| Formula | Symmetry | Method | λ_ep | Conduction-electron mean free path at 300 K [nm] |
|---|---|---|---|---|
| β′-CuZn | - | r2SCAN | 0.303 | 18.30 |
| B2 ruthenium monoaluminide | Pm-3m | PBEsol | 0.353 | 9.043 |